[r2SCAN] interstitial O at the metastable form of the coincidence interface of C54 TiSi2(001) with N-terminated TiN(111), most stable interstitial site, one solute atom per 1.38 nm², matched at 7:19 surface cells, rotated by 4.2°, TiN strained by -3.1% and -3.6%, with a the shortest axis and c the longest (remark: not checked against measurements; an idealized interface, with no sites tried inside the TiN; the clean interface may be only metastable): E_seg relative to a bulk TiSi₂ interstitial site (negative = bound) = -2.66 eV
[RPBE] interstitial nitrogen at the (131) twin boundary in C54 TiSi₂, solute coverage of one atom per 0.73 nm², a < b < c setting (remark: not checked against measurements): segregation energy at the most stable site, relative to an interstitial site in bulk TiSi₂ (negative = favourable) = -0.96 eV
[RPBE] interstitial H at the coincidence interface of C54 TiSi2(001) with Si-terminated 3C-SiC(111), one solute atom per 0.59 nm², matched at 3:7 surface cells, rotated by 10.7°, SiC strained by 1.6% and 1%, with a the shortest axis and c the longest (remark: not checked against measurements; an idealized interface, with no sites tried inside the SiC): segregation energy at the most stable site, relative to an interstitial site in bulk TiSi₂ (negative = favourable) = -0.30 eV
[r2SCAN] interstitial H at the metastable form of the coincidence interface of C54 TiSi2(001) with N-terminated wurtzite AlN(000-1), one solute atom per 0.79 nm², matched at 4:9 surface cells, rotated by 0.1°, AlN strained by 2.5% and 1.9%, with a the shortest axis and c the longest (remark: not checked against measurements; an idealized interface, with no sites tried inside the AlN; the clean interface may be only metastable): segregation energy at the most stable site, relative to an interstitial site in bulk TiSi₂ (negative = favourable) = -0.91 eV
[r2SCAN] interstitial H at the coincidence interface of C54 TiSi2(001) with Ru(0001), most stable interstitial site, one solute atom per 0.79 nm², matched at 1:3 surface cells, rotated by 29.9°, Ru strained by 2% and 1.4%, with a the shortest axis and c the longest (remark: not checked against measurements; an idealized interface, with no sites tried inside the Ru): E_seg relative to a bulk TiSi₂ interstitial site (negative = bound) = -0.10 eV
[RPBE] interstitial F at the coincidence interface of C54 TiSi2(001) with bcc Ta(110), one solute atom every 1.18 nm², tantalum strained 1.6% and 0.2% to fit a 6:15 ratio of surface cells at 10.7° rotation, in the setting with a shortest and c longest (remark: not checked against measurements; an idealized interface, with no sites tried inside the Ta): segregation energy at the most stable site, relative to an interstitial site in bulk TiSi₂ (negative = favourable) = -1.88 eV
[rev-vdW-DF2] interstitial C at the coincidence interface of C54 TiSi2(001) with two sheets of graphene, one solute atom per 0.59 nm², matched at 1:4 surface cells, rotated by 0.1°, graphene strained by -2.8% and -3.4%, with a the shortest axis and c the longest (remark: not checked against measurements; an idealized interface, with no sites tried inside the graphene): segregation energy at the most stable site, relative to an interstitial site in bulk TiSi₂ (negative = favourable) = -1.42 eV
[r2SCAN] interstitial O at the coherent interface of C54 TiSi2(001) with O-terminated α-quartz SiO2(0001), one solute atom per 0.59 nm², matched at 1:1 surface cells, rotated by 0.1°, SiO₂ strained by -2.9% and -3.4%, with a the shortest axis and c the longest (remark: not checked against measurements; an idealized interface, with no sites tried inside the SiO2): segregation energy at the most stable site, relative to an interstitial site in bulk TiSi₂ (negative = favourable) = -2.89 eV
[RPBE] interstitial H at the coincidence interface of C54 TiSi2(001) with Ta-terminated WC-type TaN(0001), one solute atom per 1.38 nm², matched at 7:19 surface cells, rotated by 4.2°, TaN strained by -1.2% and -1.8%, with a the shortest axis and c the longest (remark: not checked against measurements; an idealized interface, with no sites tried inside the TaN): segregation energy at the most stable site, relative to an interstitial site in bulk TiSi₂ (negative = favourable) = -0.64 eV